{"formula": "LaCaO4", "sg": "Cm, no. 8", "case": "(0 1 0) facet, d_slab = 4.0 Å", "xc": "r2SCAN", "D(E) averaged from about 0.2 eV below to about 0.2 eV above E_F [states/eV per atom]": 1.050}
{"formula": "Nb2TiN3", "sg": "P-6m2, no. 187", "xc": "rev-vdW-DF2", "D(E) averaged from about 0.2 eV below to about 0.2 eV above E_F [states/eV per atom]": 0.415}
{"formula": "Ga3NiLa", "sg": "I-4m2, no. 119", "case": "(1 0 0) facet, d_slab = 4.2 Å", "xc": "PBEsol", "D(E) averaged from about 0.2 eV below to about 0.2 eV above E_F [states/eV per atom]": 0.616}
{"formula": "CuRh2Mg3", "sg": "P4/mmm, no. 123", "case": "(1 0 1) facet, d_slab = 11.9 Å", "xc": "r2SCAN", "D(E) averaged from about 0.2 eV below to about 0.2 eV above E_F [states/eV per atom]": 0.386}
{"formula": "AuPt2Sr6", "sg": "P-31m, no. 162", "case": "(11-20) facet, d_slab = 7.4 Å", "xc": "r2SCAN", "D(E) averaged from about 0.2 eV below to about 0.2 eV above E_F [states/eV per atom]": 0.616}
{"formula": "InCu5", "sg": "Cmmm, no. 65", "case": "(1 0 0) facet, d_slab = 5.7 Å", "xc": "r²SCAN+SOC", "D(E) averaged from about 0.2 eV below to about 0.2 eV above E_F [states/eV per atom]": 0.320}
{"formula": "U2Ir2Sn", "sg": "P4/mbm", "case": "(100) surface, 11.4 Å film", "xc": "LDA", "D(E) averaged from about 0.2 eV below to about 0.2 eV above E_F [states/eV per atom]": 2.429, "near-E_F spin polarization [%]": 57.30, "largest local magnetic moment (spin contribution) [μ_B]": 1.823}
{"formula": "GaAuZr", "sg": "Pnma, no. 62", "case": "(0 1 0) facet, d_slab = 8.0 Å", "xc": "HISS", "D(E) averaged from about 0.2 eV below to about 0.2 eV above E_F [states/eV per atom]": 0.564}